First-principles data

According to r2SCAN+rVV10, HfTa2Te6 (space group C2/m) (remark: metallic, and in good metals electrons carry most of the heat) has a B/G of 1.45, a longitudinal wave velocity of 2.64 km/s, a S-wave velocity V_S of 1.58 km/s, a v_m of 1.75 km/s, a θ_D of 171 K and a κ_ph,min of 0.35 W/m·K. At the r²SCAN level, Zr2TaAlB8 (space group P6/mmm) (remark: metallic, and in good metals electrons carry most of the heat) shows a B/G of 1.38, a longitudinal wave velocity of 8.25 km/s, a S-wave velocity V_S of 5.01 km/s, a v_m of 5.54 km/s, a θ_D of 778 K and a κ_ph,min of 2.3 W/m·K. At the r²SCAN level, PrCo2As2 (space group I4/mmm) (remark: metallic, and in good metals electrons carry most of the heat) shows a B/G of 1.69, a longitudinal wave velocity of 4.91 km/s, a S-wave velocity V_S of 2.82 km/s, a v_m of 3.13 km/s, a θ_D of 364 K and a κ_ph,min of 0.89 W/m·K. At the r²SCAN level, Mn6NiPdN2 (space group P4/mmm) (remark: metallic, and in good metals electrons carry most of the heat) shows a B/G of 1.70, a longitudinal wave velocity of 5.84 km/s, a S-wave velocity V_S of 3.35 km/s, a v_m of 3.72 km/s, a θ_D of 482 K and a κ_ph,min of 1.3 W/m·K. At the r²SCAN level, YMnFeGe2 (space group I-4m2) (remark: metallic, and in good metals electrons carry most of the heat) shows a B/G of 1.49, a longitudinal wave velocity of 5.24 km/s, a S-wave velocity V_S of 3.12 km/s, a v_m of 3.45 km/s, a θ_D of 398 K and a κ_ph,min of 0.96 W/m·K. At the r²SCAN level, SrAg2InF8 (space group P-1) shows a B/G of 2.98, a longitudinal wave velocity of 3.98 km/s, a S-wave velocity V_S of 1.91 km/s, a v_m of 2.15 km/s, a θ_D of 265 K and a κ_ph,min of 0.74 W/m·K. At the r²SCAN level, Zn2SnGeAs4 (space group I-4) shows a B/G of 1.68, a longitudinal wave velocity of 4.67 km/s, a S-wave velocity V_S of 2.69 km/s, a v_m of 2.99 km/s, a θ_D of 309 K and a κ_ph,min of 0.67 W/m·K. At the r²SCAN level, Ho5Ni2Bi (space group I4/mcm) (remark: metallic, and in good metals electrons carry most of the heat) shows a B/G of 2.87, a longitudinal wave velocity of 3.11 km/s, a S-wave velocity V_S of 1.51 km/s, a v_m of 1.70 km/s, a θ_D of 175 K and a κ_ph,min of 0.41 W/m·K. According to r²SCAN, tetragonal PdO has a B/G of 4.98, a longitudinal wave velocity of 5.30 km/s, a S-wave velocity V_S of 2.11 km/s, a v_m of 2.39 km/s, a θ_D of 307 K and a κ_ph,min of 0.98 W/m·K. According to r²SCAN, Sc5Zr2 (space group C2/c) (remark: metallic, and in good metals electrons carry most of the heat) has a B/G of 1.73, a longitudinal wave velocity of 5.41 km/s, a S-wave velocity V_S of 3.09 km/s, a v_m of 3.43 km/s, a θ_D of 353 K and a κ_ph,min of 0.77 W/m·K. According to r²SCAN, PdRhF6 (space group R-3) has a B/G of 2.04, a longitudinal wave velocity of 4.06 km/s, a S-wave velocity V_S of 2.21 km/s, a v_m of 2.46 km/s, a θ_D of 318 K and a κ_ph,min of 0.89 W/m·K. At the r2SCAN+U level, ErCrTeO6 (space group P-31c) shows a B/G of 1.97, a longitudinal wave velocity of 6.47 km/s, a S-wave velocity V_S of 3.56 km/s, a v_m of 3.96 km/s, a θ_D of 515 K and a κ_ph,min of 1.4 W/m·K. According to r²SCAN, Ca2RuP4 (space group P21/c) has a B/G of 1.57, a longitudinal wave velocity of 6.66 km/s, a S-wave velocity V_S of 3.91 km/s, a v_m of 4.33 km/s, a θ_D of 481 K and a κ_ph,min of 1.1 W/m·K. According to r²SCAN, La2RhPd3Al4 (space group P-4m2) (remark: metallic, and in good metals electrons carry most of the heat) has a B/G of 5.07, a longitudinal wave velocity of 4.39 km/s, a S-wave velocity V_S of 1.73 km/s, a v_m of 1.97 km/s, a θ_D of 218 K and a κ_ph,min of 0.61 W/m·K. At the r²SCAN level, Ni3Cu (space group Pmm2) (remark: metallic, and in good metals electrons carry most of the heat) shows a B/G of 2.55, a longitudinal wave velocity of 5.75 km/s, a S-wave velocity V_S of 2.92 km/s, a v_m of 3.27 km/s, a θ_D of 441 K and a κ_ph,min of 1.3 W/m·K. At the r²SCAN level, Sr2CuAl (space group Amm2) (remark: metallic, and in good metals electrons carry most of the heat) shows a B/G of 2.30, a longitudinal wave velocity of 3.64 km/s, a S-wave velocity V_S of 1.91 km/s, a v_m of 2.14 km/s, a θ_D of 203 K and a κ_ph,min of 0.42 W/m·K. According to r²SCAN, Cu2UO2(PO4)2 (space group C2/m) has a B/G of 2.45, a longitudinal wave velocity of 5.19 km/s, a S-wave velocity V_S of 2.67 km/s, a v_m of 2.99 km/s, a θ_D of 378 K and a κ_ph,min of 1.1 W/m·K. At the r²SCAN level, Dy4B6O15 (space group C2/c) shows a B/G of 1.92, a longitudinal wave velocity of 6.61 km/s, a S-wave velocity V_S of 3.66 km/s, a v_m of 4.08 km/s, a θ_D of 574 K and a κ_ph,min of 1.7 W/m·K. At the r²SCAN level, FeCoSi2 (space group Cm) (remark: metallic, and in good metals electrons carry most of the heat) shows a B/G of 1.71, a longitudinal wave velocity of 7.90 km/s, a S-wave velocity V_S of 4.53 km/s, a v_m of 5.03 km/s, a θ_D of 683 K and a κ_ph,min of 2.0 W/m·K. At the r²SCAN level, CuRuF7 (space group Imma) shows a B/G of 1.53, a longitudinal wave velocity of 3.12 km/s, a S-wave velocity V_S of 1.84 km/s, a v_m of 2.04 km/s, a θ_D of 248 K and a κ_ph,min of 0.63 W/m·K. At the r²SCAN level, CrNi6Al (space group P4/mmm) (remark: metallic, and in good metals electrons carry most of the heat) shows a B/G of 2.05, a longitudinal wave velocity of 6.33 km/s, a S-wave velocity V_S of 3.44 km/s, a v_m of 3.84 km/s, a θ_D of 515 K and a κ_ph,min of 1.5 W/m·K. At the r²SCAN level, Ca2Pt2GaSn3 (space group Cm) (remark: metallic, and in good metals electrons carry most of the heat) shows a B/G of 2.04, a longitudinal wave velocity of 3.73 km/s, a S-wave velocity V_S of 2.03 km/s, a v_m of 2.27 km/s, a θ_D of 241 K and a κ_ph,min of 0.55 W/m·K. At the r²SCAN level, Pd2Sn4Sb (space group R-3m) (remark: metallic, and in good metals electrons carry most of the heat) shows a B/G of 4.52, a longitudinal wave velocity of 3.56 km/s, a S-wave velocity V_S of 1.47 km/s, a v_m of 1.66 km/s, a θ_D of 171 K and a κ_ph,min of 0.43 W/m·K. According to r²SCAN, Sc2AgAl3 (space group P-6m2) (remark: metallic, and in good metals electrons carry most of the heat) has a B/G of 1.48, a longitudinal wave velocity of 6.39 km/s, a S-wave velocity V_S of 3.81 km/s, a v_m of 4.22 km/s, a θ_D of 475 K and a κ_ph,min of 1.1 W/m·K.